Simulation summary

NH₂/NH-terminated β-Si₃N₄(0001) (6.0 and 6.0 nm⁻², respectively), reaction N-H* + SiBr4 → N-SiBr3* + HBr (first ligand exchange), simulation box cross-sectional area: 1.50 nm2 / HSE06-D3(BJ)//r²SCAN+rVV10 (remark: not checked against measurements; includes a rearrangement after desorption) / gaseous product desorption energy -0.02 eV
the gas-phase oxidative addition RhCl3 + CH3CH2I → Rh(C2H5)Cl3I / PBE0-D3(BJ)//ωB97X-D3(BJ) (remark: the same calculation in ωB97M-V missed its lab check on transition metals' reaction enthalpies; a ground state's spin is unsure; a species has a lower, rearranged form) / 298 K reaction enthalpy -58.5 kJ/mol
decomposition of adsorbed Pt(C₂H₅)F₅ to adsorbed PtF₅ and adsorbed C₂H₅ on the Pt(111) surface / RPBE//rev-vdW-DF2 (remark: only an estimate, as no saddle converged) / activation energy (Ea) relative to the adsorbed reactant state 2.04 eV
interstitial-type O defect near the boundary of non-crystalline SiO₂ on non-crystalline InGaZnO₄, interface #1, 5.7 Å into a-InGaZnO₄, bonds: In ×1, O ×1, Zn ×1 for charge +2 and Ga ×2, In ×1, Zn ×1 for charge -2 / HSE06 (remark: one site in one model; a metastable level; the glass itself may hold the carrier; the defect moves or rebonds away from this site; this method missed its lab check) / Et − Ev (0/-1), a-InGaZnO₄ 2.44 eV / (0/-1) charge transition level below the CBM of amorphous InGaZnO₄ 0.19 eV / Et − Ev (0/-1), a-SiO₂ 3.62 eV / (0/-1) charge transition level below the CBM of amorphous SiO₂ 3.85 eV
zinc-blende GaAs in F-43m, Cu on Ga's site next to O on As's site, charge -1, atom: O with 3 Ga at 2.01 Å, part of the defect / r2SCAN / QTAIM atomic charge of O in the ground state -1.16 e
SiO₂(101) (α-cristobalite, 4.9 single silanols/nm²), band of the Si-O stretch of OH bonded to Hf and Si (one mode per cell) at the reacting site before the step O-HfCl3* + HCOOH → O-HfCl2(O2CH)* + HCl (earlier: HfCl4 binds at O-H and loses Cl as HCl), computational cell 1.6 nm² in area / r²SCAN+rVV10 (remark: not checked against measurements; less sure, as it couples to atoms that were held) / IR band intensity per simulation cell (electric field along the surface normal) 30 km/mol
monoclinic zirconium dioxide in P2₁/c, point defect Se_O, charge -1, spin 1/2, on the O site with 3 Zr at a mean 2.09 Å, about C1 symmetry, nucleus: Zr with 7 O at 2.06 to 2.31 Å, 5.59 Å from the atom with the most spin / HSE06 (remark: hardly checked against measurements for such a metal; the orbital term is left out, and may be large; the isotropic part lacks core polarization) / axial hyperfine parameter b of ⁹¹Zr (defined by A∥ = a + 2b) 0.28 MHz
cleavage of SiH₂I₂* into SiH₂I* + I* on a CoSi₂(111) slab terminated by Si and pre-covered by 6.3 CH₂CHCH₂ per nm², slab area 1.12 × 10⁻¹⁴ cm² per cell / harmonic transition-state theory on r²SCAN+rVV10//rev-vdW-DF2 (remark: the same calculation in rev-vdW-DF2 missed its lab check on clean surfaces' barriers; the surface itself rearranges; the layer rearranges into a higher form than its reference, and a lower one may exist; the search may have missed a lower arrangement of the layer; a lower path may have been missed; no saddle, and the path may rise further) / 300 °C reverse rate constant per site at unit coverages, log10(k/s⁻¹) 9.7
cubic Y2O3 in Ia-3, Ge on Y's site, on the Y site with 6 O neighbours at a mean 2.28 Å, net spin 1 μB at charge 0 and 0 μB at charge -1 / r2SCAN (remark: one charge is never the lowest (negative U); one vibration describes it poorly; such values missed their lab check) / Huang–Rhys factor in charge state 0, starting from the geometry of charge state -1 27 / effective phonon energy at charge 0, 0/-1 configuration coordinate 43 meV / Huang–Rhys factor in charge state -1, starting from the geometry of charge state 0 54 / effective phonon energy at charge -1, 0/-1 configuration coordinate 23 meV / emission bandwidth at 0 K for electron capture by a center of charge 0 0.45 eV
alpha-gallium(III) nitride, (Li_Ga + Mn_Ga) complex, charge +1, spin 1/2, about Cs symmetry, nucleus: N with 3 Ga at 1.94 Å, 5.13 Å from the atom with the most spin / DD-PBE0 on HSE06 geometries (remark: the ground state is unsure; may not be the lowest state of this charge; may be spin-contaminated) / isotropic part of the nitrogen-14 hyperfine tensor -25.5 MHz / ¹⁴N dipolar HFCC A_dip (A∥ = A_iso + 2A_dip) -35.1 MHz / e²Qq/h (¹⁴N) 4.18 MHz / net spin within the atom's Voronoi cell -0.755 electrons
the aqueous cleavage of the Zr-N bond of ZrF3-NH2 (a cluster model of the oxidised surface of a nitride of Zr) by H2O2 (keeping its O-O bond), 3 further explicit waters, etchant at 1 mol/L, a path on which the metal first binds the new group / PBE0-D3(BJ)/SMD//B3LYP-D4 (remark: this method missed its lab check; includes the metal's uptake of water; the metal may hold too few waters) / ΔG of the reactant complex vs. separated reactants (25 °C) -126.5 kJ/mol / Gibbs free energy of the first transition state (Zr-O bond formation) relative to the separated reactants at 25 °C -105.0 kJ/mol / relative Gibbs energy of intermediate 1 (bond intact, new group other than H2O on the metal center, 25 °C, separated reactants = 0) -113.9 kJ/mol / Gibbs free energy of TS2 (3 H transfers) relative to the separated reactants at 25 °C -102.6 kJ/mol / G_rel of intermediate 2 after coordination of a new non-water ligand to the metal and before bond cleavage (25 °C, reference: separated reactants) -144.3 kJ/mol / TS3 free energy vs. free reactants (Zr-N bond rupture, 25 °C) -87.2 kJ/mol
amorphous Ga-Zn oxide (Ga:Zn = 2:1), Ga atom (with a share of the trapped electrons; neighbours O at 1.87, 1.95 and 2.01 Å; nearest metal Zn at 2.49 Å; 1.68 Å from the defect) at an O vacancy (charge 0; the missing O was bonded to 2 Ga and 1 Zn; nearest metals Zn at 1.6 Å, Ga at 1.7 Å, Ga at 2.4 Å, Ga at 3.1 Å and Ga at 3.2 Å) / LAK ΔSCF on r²SCAN geometries (remark: not checked against measurements; a learned potential made the glass) / Ga 2p chemical shift in binding energy, referenced to the average of all Ga sites in the defect-free film -0.60 eV